Simulation summary

LiVO3 (lithium metavanadate) in R-3, (20-25) facet / r2SCAN meta-GGA / surface energy: 0.53 J/m²
Tb3As2S (10-1) in C2/m / r²SCAN+rVV10 / surface energy: 0.90 J/m²
YAl3Ge3 (10-11) in R-3 / r2SCAN meta-GGA / surface energy: 0.84 J/m²
wurtzite-stannite copper cadmium germanium sulfide (110) in Pmn2_1 / r2SCAN meta-GGA / surface energy: 0.33 J/m²
MgHg2O3 (110) in Cmc2_1 / r2SCAN meta-GGA / surface energy: 0.69 J/m²
BaP4Te2 (101) in Pnma / r²SCAN+rVV10 / surface energy: 0.40 J/m²
CdCo2O4 (cadmium cobaltite) in Fd-3m, (100) facet, without spin polarization / r²SCAN+U (remark: may be polar) / surface energy: 1.99 J/m²
BaCdGa3 (101) in I-4m2 / r2SCAN meta-GGA / surface energy: 0.82 J/m²
Sr2ZnGe2O7 in P-421m, (110) surface / r²SCAN+rVV10 / surface energy: 1.24 J/m²
D03-ordered triiron aluminide (210) / r2SCAN meta-GGA / surface energy: 2.20 J/m²
ScNiGe (100) in Pnma, without spin polarization / r2SCAN meta-GGA / surface energy: 1.78 J/m²
MgAl2SiN4 (102) in I-42m / r²SCAN+rVV10 / surface energy: 2.61 J/m²
CoAuO2 (20-21) in P6_3/mmc, without spin polarization / r2SCAN meta-GGA (remark: may be polar) / surface energy: 1.45 J/m²
SrCu5P3 (130) in Cmcm / r2SCAN meta-GGA / surface energy: 0.82 J/m²
ZnBeS2 (11-20) in R3m / r2SCAN meta-GGA / surface energy: 0.50 J/m²
TiAs (titanium arsenide) in P6_3/mmc, (20-21) facet / r2SCAN meta-GGA / surface energy: 1.25 J/m²
SnAsN3 in P21, (10-2) surface / r2SCAN meta-GGA (remark: may be polar) / surface energy: 0.79 J/m²
15R-ZnS in R3m, (11-20) surface / r²SCAN+rVV10 / surface energy: 0.65 J/m²
SrCaPrSbO6 (112) in P-1 / r2SCAN meta-GGA / surface energy: 1.20 J/m²
BaZnSb2 (410) in Pnma / r2SCAN meta-GGA / surface energy: 0.44 J/m²
ordered Mg0.125Cd0.875Te (331) in F-43m / r²SCAN+rVV10 / surface energy: 0.48 J/m²
Sr3CdO4 (100) in Pm-3m / r2SCAN meta-GGA / surface energy: 0.59 J/m²
CrSeBr (chromium selenide bromide) in Pmmn, (001) facet / r²SCAN+rVV10 / surface energy: 0.13 J/m²
MnGeO3 (manganese metagermanate) in C2/c, (22-1) facet / r²SCAN+U / surface energy: 0.88 J/m²
delafossite CuScO2 in R-3m, (01-12) surface / r²SCAN+U / surface energy: 0.87 J/m²
Sr2Mo3O8 (10-12) in P6_3mc / r²SCAN+U (remark: may be polar) / surface energy: 1.12 J/m²
ZrW7 in P4/mmm, (001) surface / r2SCAN meta-GGA / surface energy: 3.55 J/m²
CaCdPb (11-20) in P-62m / r2SCAN meta-GGA / surface energy: 0.70 J/m²
Ta2Ni3Ga (0001) in P6_3/mmc / r2SCAN meta-GGA / surface energy: 2.27 J/m²
Ta4AlC3 MAX phase (10-12) / r2SCAN meta-GGA / surface energy: 2.44 J/m²
AgCuHgGeTe4 in I-4, (103) surface / r²SCAN+rVV10 / surface energy: 0.45 J/m²
Sr4Pd5As3 in P-6m2, (10-13) surface / r2SCAN meta-GGA / surface energy: 0.93 J/m²